crystal & case & functional & remark & result \\
\hline
β-Si3N4(0001) with 6.0 NH2 and 6.0 NH per nm² & band of the rock of NH2 bonded to Si (the higher in wavenumber of 2 such; one mode per cell) at the reacting site after the step Ru(dmbd)(CO)3 → Ru(dmbd)(CO)2* + CO (dmbd = 2,3-dimethylbutadiene), 1.5 nm² cell & DFT-PBEsol & not checked against measurements; the product may have lower forms; less sure, as it couples to atoms that were held & I$_{IR}$ per cell (E ⊥ surface) 2.1 km/mol \\
GaN(10$\bar{1}$0) with 1 ML NH$_2$ atop surface Ga and 1 ML H atop surface N (one per site) & band of the antisymmetric C-H stretch of CH3 bonded to Si (6 modes per cell) at the reacting site after the step N-H* + SiMe3(NMe2) → N-SiMe3* + HNMe2, 1.0 nm² cell & DFT-PBEsol & not checked against measurements; another conformer than in r2SCAN+rVV10; the product may have lower forms; rough, from few k-points & infrared band strength per cell, summed over the two in-plane axes 61 km/mol \\
α-cristobalite SiO2(101) with 4.9 single silanols per nm² & band of the Hf-Cl stretch of Cl bonded to Hf (mixed with the Hf-O stretch of OH bonded to Hf and Si; the lower in wavenumber of 2 such; one mode per cell) at the reacting site after the step O-HfCl3* + MeOH → O-HfCl2(OMe)* + HCl (earlier: HfCl4 binds at O-H and loses Cl as HCl), 1.6 nm² cell & DFT-PBEsol & not checked against measurements; the product may have lower forms; less sure, as it couples to atoms that were held; rough, from few k-points & infrared band strength per cell, summed over the two in-plane axes 36 km/mol \\
bare copper (110) substrate & band of the antisymmetric deformation of CH3 bonded to N (4 modes per cell) at the reacting site after the step SiMe3(NMe2) → SiMe3* + NMe2*, 1.1 nm² cell & DFT-PBEsol & not checked against measurements; the product may have lower forms & I$_{IR}$ per cell (E ⊥ surface) 3.2 km/mol \\